Calculated properties

According to DFT (r2SCAN), Hf2O6PbSr [P4/mmm] (lattice parameters set to BaSrHf2O6 values) (remark: doubtful) has an effective mass of electrons of 0.83 m₀.
According to DFT (r2SCAN), Al2B2BaO7 [R32] has an effective mass of electrons of 0.54 m₀.
According to PBE+D3(BJ), MoS6Se2W3 [Cm] ([001] axis strained uniaxially by +0.8%) (remark: doubtful) has an effective mass of electrons of 0.53 m₀.
At the DFT (LDA) level, Ge3N8Si3 [P-6] shows an effective mass of electrons of 0.45 m₀.
According to DFT (PBE), STeZn2 [R3m] (remark: doubtful: the gap is so narrow that the bands may be inverted) has an effective mass of electrons of 0.10 m₀.
According to DFT (PBEsol), InN4Sc2Y [Cmme] has an effective mass of electrons of 0.25 m₀.
At the DFT (LDA) level, an isolated sheet of Br2HfN2Zr (in-plane uniaxial ε = +6%, ⊥ shortest lattice translation, other dimensions kept constant) shows an effective mass of electrons of 0.65 m₀.
At the DFT (LDA) level, Cd3PbS4 [R3m] shows an effective mass of electrons of 0.25 m₀.